Computed values

According to GGA-PBEsol, Au6In2Sn (C2/m) has a cell length a of 4.930 Å, a length of lattice vector b of 16.04 Å and a lattice parameter c of 4.928 Å.
According to GGA-PBEsol, a (10-11) thin film of CoPt4 (approximately 7 Å thick, {733} in cubic notation, with iridium replacing the outermost platinum) has a computed electronic band gap of 0.00 eV.
According to vdW-DF-cx, the (11-20) surface of RbFeO6I (P312) (film 5.0 angstroms in thickness) (remark: doubtful: it includes the strain energy of another functional's geometry) has an E_surf of 0.84 J/m^2.
According to r²SCAN, Ta8Ag (I4/mmm) has a cell length a of 9.697 Å, a lattice parameter c of 3.437 Å, a crystallographic density D_x of 15.99 g/cc, an average nearest-neighbor distance ⟨d_NN⟩ of 2.835 Å and a shortest nearest-neighbor distance of 2.803 Å.
At the GGA-PBEsol level, Rb5CuBiSb (R3m) shows an average electron effective mass of 0.15 mₑ.
At the HSE level, the (101) surface of Sr3Mg2 (P4/mmm) (12.3 Å film) shows a work function Φ of 2.82 eV.
According to r²SCAN, a neutral copper antisite on the palladium site (site 2 of 5) in Pd12CuSn3 (P4/mmm) (calculated in a cell of 32 atoms) has an electronic density of states near the Fermi level (within about 0.4 eV) of 0.600 states/eV per atom.
According to GGA-PBEsol, a (0001) film of MnAu3 (about 9 Å thick, with Pt for the outermost Au) has a work function Φ of 5.28 eV.
At the GGA-PBEsol level, substitutional boron on the carbon site (site 1 of 3) in Hf5TiC3N3 (P3m1) (1 of 9 replaced) shows an electronic density of states near the Fermi level (within about 0.4 eV) of 0.234 states/eV per atom.
According to r²SCAN, the (110) surface of NbCo2Ga (Fm-3m) (4.2 Å film) has an electronic density of states near the Fermi level (within about 0.2 eV) of 0.760 states/eV per atom, a spin polarization near the Fermi level of -13.66 % and a largest local spin magnetic moment μ_spin of 1.048 μ_B.
According to GGA-PBEsol, substitutional silver on the magnesium site (6-fold site) in majindeite (Mg2Mo3O8) (1 of 4 replaced) (remark: doubtful: a label or description may not fit the structure that was computed) has an electronic density of states near the Fermi level (within about 0.4 eV) of 0.281 states/eV per atom.
At the DFT-LDA level, the (001) surface of Mn2Fe (C2/c) (9.8 Å film) shows an electronic density of states near the Fermi level (within about 0.2 eV) of 1.307 states/eV per atom.